{"compound": "cobalt aluminide (CoAl)", "space_group": "Pm-3m", "system": "in shear on (110) along [1-11], other stresses relaxed", "method": "RPBE", "remark": "the same calculation in r2SCAN missed its lab check", "ideal shear strength τ_max (first peak of true stress vs. strain) [GPa]": 12.4}